{"compound": "In4AsSb3", "space_group": "P3m1", "system": "neutral Sb vacancy (site 1 of 3), 32-atom cell", "method": "HSE12s", "near-Fermi-level density of states (DOS, window half-width ≈ 0.4 eV) [states/eV per atom]": 0.088}